Within PW91, a 2D slab of 1T-titanium ditelluride (P3̄m1) (2 layers) is found to have a density of states within about 0.2 eV of the Fermi level of 0.472 states/eV per atom.
A (101̄0)-oriented surface of Sc₂GaN₃ (scandium gallium nitride) (P3̄m1) (5.4 Å film) was studied in PBEsol, where its ionization potential equals 5.24 eV.
Within PBE+D3(BJ), MoReS₄ (molybdenum rhenium sulfide) (Pm) is found to have a lowest optical phonon at the zone centre (negative if imaginary) of 133.1 cm⁻¹.
Within PBE, Al₅GaAs₄Sb₂ (P1) is found to have a volume of 25.6 Å³ per atom.